Simulation summary

Within r²SCAN+rVV10, Ge substituting for S (GeS) in orthorhombic antimony(III) sulfide (on the 4c site with 3 Sb neighbours at a mean 2.75 Å) is found to have a minimum Ge–Sb interatomic distance in charge state -2 of 2.69 angstrom and a magnitude of the Ge displacement from its lattice site for defect charge -2 of 0.25 angstrom.